Computed values

At the DFT (r2SCAN) level, CuSc₂Li (F4̄3m) shows a calculated energy band gap of 0.00 eV. According to DFT (r2SCAN), In₂Pt₃Sb (Cmcm) has a phonon-limited resistivity at 300 K along the most conductive direction (r2SCAN) of 11.33 uOhm cm, a resistivity ratio of the least conductive to the most conductive direction at the r2SCAN level of 1.62, a Ziman resistivity ρe-ph at T = 77 K (r²SCAN) of 2.70 uOhm cm, a r2SCAN phonon-limited TCR at 300 K of 0.346 % per K, a Drude momentum relaxation time at T = 300 K calculated with r²SCAN of 11.8 fs and a Drude plasma frequency calculated with r2SCAN of 5.58 eV. At the hybrid DFT (HSE06) level, ZnTi3O7 (Cc) shows a mean atomic volume of 10.2 Å^3/atom. According to hybrid DFT (HSE06), ZnAg₂SiTe₄ (I4̄2m) has a calculated lowest direct bandgap of 0.96 eV. According to DFT (r2SCAN), the (110) surface of La3CuN3 (P4/mmm) has a work function Φ of 1.82 eV. At the r2SCAN+rVV10 level, a (31̄2̄1)-oriented surface of VKCl₆ (R3̄) shows a surface energy γ of 0.20 J m-2. At the DFT (r2SCAN) level, Cu₂Mg (Fd3̄m) shows a ratio of the second-largest to the largest principal plasma energy of 1, a solar absorptance αs (flat surface) of 18 %, a luminous transmittance in daylight (10 nm film) of 38 %, a −ε′/ε″ (800 nm) of 5.17, a R at 800 nm of 93 % and a polarised reflectance contrast ΔR at 800 nm of 0 points. According to DFT (r2SCAN), VCuK₂Se₂S₂ (Fdd2) has a G of 11 GPa and an elastic modulus (E) of 29 GPa. At the DFT (r2SCAN) level, a (311)-oriented surface of VSi₂ (Fddd) shows a surface energy γ of 1.96 J m-2. At the DFT (r2SCAN) level, Ca₅B₃O₉F (Cm) shows a magnetic moment of 0.00 μB per atom. At the DFT (r2SCAN) level, ordered MgSn₀.₅Ge₀.₅N₂ (Pmn2₁) shows an εs of 9.2. According to DFT (r2SCAN), MoNb₃N₄ (P6̄m2) (spin-orbit: if heavy) has a r2SCAN resistivity of a square wire of width 8 nm at 300 K, including any spin-orbit correction of 30.0 uOhm cm. At the at 0 K, r2SCAN+rVV10 level, As₂TeS₂ (P2₁) shows a maximum clamped Pockels coefficient r^S of 9.94 pm/V, a highest clamped EO figure of merit n³r of 291.8 pm/V and a clamped (n³r/ε)_max with ε along the field of 21.26 pm/V. At the hybrid DFT (HSE06) level, Pt₂CaO₅ (Cmcm) shows a magnetic moment of 0.00 μB per atom. At the Boltzmann equation in the hybrid HSE06 level, SnMnZnN₃ (C222) (temperature: 300) shows an average phonon linewidth as a percentage of frequency at 300 K from a BTE calculation at the HSE06 level of 0.86 % and a ratio of coherences' conductivity κC to total lattice thermal conductivity at 300 K (Boltzmann equation, HSE06) of 0.94 %. At the DFT (r2SCAN) level, LiO₂ (P6₃/mmc) shows an enthalpy of formation of -0.99 eV atom⁻¹.